{"formula": "SrBi", "sg": "P4/mmm", "xc": "r2SCAN+rVV10", "nearest neighbours (Sr–Bi) [Å]": 3.56}
{"formula": "Mo3W6Nb", "sg": "P2_1/m, No. 11", "xc": "r2SCAN meta-GGA", "nearest neighbours (W–Mo) [Å]": 2.71, "nearest neighbours (W–W) [Å]": 2.71, "nearest neighbours (Nb–W) [Å]": 2.76}
{"formula": "C9H15NO7S", "sg": "P1, No. 1", "xc": "r2SCAN+rVV10", "nearest neighbours (H–N) [Å]": 1.02, "nearest neighbours (C–H) [Å]": 1.08, "nearest neighbours (C–O) [Å]": 1.41, "nearest neighbours (O–S) [Å]": 1.43}
{"formula": "HgCu2Rb3Cl9", "sg": "P-3m1, No. 164", "xc": "r2SCAN+U+rVV10", "nearest neighbours (Cu–Cl) [Å]": 2.42, "nearest neighbours (Hg–Cl) [Å]": 2.61, "nearest neighbours (Rb–Cl) [Å]": 3.48}